First-principles data

triclinic Al₇RhW₁₂O₄₈ in P1, no. 1 was studied in r2SCAN, where its heat of formation equals -2.50 eV atom⁻¹.